Calculated properties

According to PET-MAD-S 1.6 (machine-learned potential), rhombohedral AgCa2LiF6 (R3) has a lowest q = 0 optical phonon frequency ν_opt (minus sign if imaginary) of 65.04 cm-1. At the hybrid DFT (HSE06) level, monoclinic Ti3S5Se (Cm) (remark: doubtful) shows a computed band-gap energy of 0.38 eV. According to MS-PBEl, cubic Cu2Ni6C (Fm-3m) has a heat of formation of 0.09 eV/atom. At the DFT (r2SCAN) level, tetragonal NiCoScB2 (I-4m2) (at the lattice parameters of YCoNiB2) shows a near-Fermi-level density of states (DOS, window half-width ≈ 0.2 eV) of 0.432 states/eV per atom, a polarization-averaged intraband plasma energy of 4.432 eV, a bare in-plane plasma frequency ω_p,ab of 4.013 eV, an unscreened plasma frequency along c of 5.168 eV, a product of resistivity and electron mean free path, averaged over directions of 12.25 10⁻¹⁶ Ω m² and a ρλ perpendicular to the c-axis of 14.54 10⁻¹⁶ Ω m². At the GFN1-xTB (tight binding) level, monoclinic GaAlIn4N6 (Pm) (uniaxially strained by +2% along [100], zero transverse strain) shows a strain energy E_s of 2.523 meV atom⁻¹ and a uniaxial stress σ (positive in tension) of 2.573 GPa. According to DFT-LDA, tetragonal CdBeSe2 (I-42d) has an electron effective mass m* of 0.16 mₑ. At the DFT (r2SCAN) level, B3 AlSb (+0.75% isotropic strain within the (110) plane) shows a strain energy E_s of 1.204 meV atom⁻¹ and an avg. in-plane stress (+ = tension) of 0.867 GPa. At the DFT (r2SCAN) level, NbRhAg2 (P4/mmm) (on the lattice of NbRhCo2) shows a near-Fermi-level density of states (DOS, window half-width ≈ 0.2 eV) of 0.943 states/eV per atom and a mean Fermi speed of 3.452 10⁵ m/s.